{"compound": "LaBa2F7", "space_group": "P21/c", "method": "r²SCAN", "E_form [eV per atom]": -4.30}
{"compound": "AgEu2Te4", "space_group": "P-4m2", "method": "r2SCAN+rVV10", "E_form [eV per atom]": -1.17}
{"compound": "Mg13Ca", "space_group": "Fm-3c", "method": "r²SCAN", "E_form [eV per atom]": 0.03}
{"compound": "NbZr3Sb", "space_group": "C2/m", "method": "r²SCAN", "E_form [eV per atom]": -0.35}
{"compound": "Pt8Pd3Rh", "space_group": "P1", "method": "r²SCAN", "E_form [eV per atom]": -0.02}
{"compound": "ZnCoMn2N", "space_group": "P4/mmm", "method": "r²SCAN", "E_form [eV per atom]": -0.28}
{"compound": "CuMnPtS4", "space_group": "Imma", "method": "r²SCAN", "E_form [eV per atom]": -0.62}
{"compound": "Tl3CuF6", "space_group": "R-3m", "method": "r²SCAN", "E_form [eV per atom]": -1.89}
{"compound": "Al6Au2Pd", "space_group": "Immm", "method": "r²SCAN", "E_form [eV per atom]": -0.54}
{"compound": "C10H7Br5O2", "space_group": "Cc", "method": "r2SCAN+rVV10", "E_form [eV per atom]": -0.13}
{"compound": "Pt2ScSi3", "space_group": "C2/m", "method": "r²SCAN", "E_form [eV per atom]": -0.84}
{"compound": "CaCm2H8", "space_group": "Immm", "method": "r²SCAN", "E_form [eV per atom]": -0.62}
{"compound": "MoSBr3", "space_group": "C2/c", "method": "r2SCAN+U+rVV10", "E_form [eV per atom]": -0.57}
{"compound": "Hf3Ge2", "space_group": "P4/mbm", "method": "r²SCAN", "E_form [eV per atom]": -0.76}
{"compound": "AuNiMn4N2", "space_group": "P-6m2", "method": "r²SCAN", "E_form [eV per atom]": -0.39}
{"compound": "SrLiCsBr4", "space_group": "P21/m", "method": "r2SCAN+rVV10", "E_form [eV per atom]": -2.12}
{"compound": "C13H13FO4", "space_group": "P21", "method": "r2SCAN+rVV10", "E_form [eV per atom]": -0.30}
{"compound": "BiHgSr2As", "space_group": "P21/m", "method": "r2SCAN+rVV10", "E_form [eV per atom]": -0.92}
{"compound": "Ni3BaGe2", "space_group": "P63/mmc", "method": "r²SCAN", "E_form [eV per atom]": -0.41}
{"compound": "C16H12N2NiO8S4", "space_group": "P-1", "method": "r2SCAN+rVV10", "E_form [eV per atom]": -0.40}
{"compound": "ZrCu2Bi2O4S2", "space_group": "I4/mmm", "method": "r²SCAN", "E_form [eV per atom]": -1.53}
{"compound": "VCr2", "space_group": "I4/mmm", "method": "r²SCAN", "E_form [eV per atom]": 0.03}
{"compound": "Ga3Zn4Y", "space_group": "P4/mmm", "method": "r²SCAN", "E_form [eV per atom]": -0.31}
{"compound": "Rb3Pu3SnSe8", "space_group": "R-3m", "method": "r2SCAN+rVV10", "E_form [eV per atom]": -1.52}